First-principles data

According to GGA-PBEsol, Ti2InN (11-20) (space group R-3m, rhombohedral) (6.1 Å slab) has a work function of 3.6 eV.